Computed values

When a Si-on-Al substitution (SiAl) in Al2SbAs [P-4m2] (ordered alloy) is calculated with HSE06 hybrid DFT, the nearest-neighbour distance d_NN of Si (neighbour: As), charge +1 is 2.43 angstrom and the off-center displacement of Si (charge state +1) is 0.02 angstrom.